CuPt-ordered In0.5Ga0.5Sb (01-18) surface by r2SCAN → γ_surf 0.47 J m-2
RhCu2Al7 (103) surface (space group P4/mnc, #128) by r2SCAN → γ_surf 1.43 J m-2